DFT results

When gallium-doped germanium with a dopant concentration of 10^19.92 cm⁻³, grown at 900 °C under a hydrogen partial pressure of 10^−1 bar and subsequently annealed at 300 °C is calculated with VASP (PBEsol with hybrid band edges) (remark: in holes, at the solubility limit), the log10 doping limit (cm⁻³) is 20.67. We ran HSE06+D3 on AgBiP₂S₆ (P1̄) and found that its magnetization M is 0.00 μB per atom. We ran r2SCAN on C15 LaPt₂ and found that its density ρ is 14.71 g cm⁻³, its E_hull (compound itself excluded from the hull) is 12 meV/atom, its E_coh is 6.24 eV atom⁻¹ and its D(E_F) is 0.30 per eV per atom. When AlGaP₂ on −2%-strained SiGe (cation first) is calculated with PBEsol, the strain magnitude in the barrier is 0.194 %. We ran band alignment in G0W0 (on r2SCAN's bands) on the (001) surface of β-VO(PO4) (Pnma) and found that its E_vac − E_VBM at the G0W0 level is 8.98 eV and its electron affinity χ of the lowest-energy surface from G_0W_0 is 5.26 eV. We ran r2SCAN+rVV10 on the (210) surface of Li₂PtBi (F4̄3m) and found that its surface energy is 0.86 J m⁻². When the (10-11) surface of CuNF (R-3m) is calculated with r2SCAN+D4, the ionisation energy is 4.99 eV. When InAsO₄ (P2/c) is calculated with HSE06 with spin-orbit coupling, the HSE06 band-gap energy (SOC included) is 3.18 eV, the HSE06 spin splitting at the valence band maximum is 0.000 meV, the Rashba parameter at the valence band maximum (HSE06) is 0.00 eV Å, the HSE06 spin-splitting energy ΔE at the CBM is 0.000 meV, the HSE06 Rashba coefficient α_R at the CBM is 0.00 eV Å and the ΔE_valley (VBM, HSE06) is 0.000 meV. We ran effective-mass theory with HSE06 parameters and dopant level on InP with 2.3×10¹³ cm⁻³ Mg at +0.6% strain and found that its E_b is 30.9 meV and its root-mean-square radius is 3.18 nm. We ran HSE (25% exact exchange in Si, 33% in Ge) defect energies with mass action on 775 °C-grown Si with 10^20.02/cm³ B doping (remark: an upper limit) and found that its common logarithm of the compensating charge per cubic centimetre is 12. When Hf₂Bi (C2/m) is calculated with r2SCAN+rVV10, the E_f is -0.20 eV atom⁻¹. When Ba in 30 nm of Al9Ga8In19N36 is calculated with VASP (PBE+U), the defect energy level relative to the valence band maximum is 1.151 eV, the energy barrier for electron capture is 0.0611 eV and the log10 of the SRH recombination lifetime is -9.27 s. We ran RPBE on the (001) surface of TaPt₅Si (P4/mmm) (remark: on (001), nearest to Pt) and found that its RPBE energy barrier for dissociative chemisorption of H₂(g) is 0.88 eV, its H₂ dissociation TS energy (RPBE) is 0.88 eV and its DFT-RPBE energy of side-by-side H₂ dissociation products is 0.20 eV. When LaNdPt₂CdSnGe₂ (Immm) is calculated with PBEsol, the E_f is -0.88 eV atom⁻¹. When NaLiTe (Pnma) is calculated with HSE06, the calculated lowest direct bandgap is 3.16 eV. When Cu₃PSe₄ (Pmn2₁) is calculated with r2SCAN, the density ρ is 5.47 g cm⁻³, the E_hull (compound itself excluded from the hull) is -24 meV/atom and the E_coh is 3.35 eV atom⁻¹.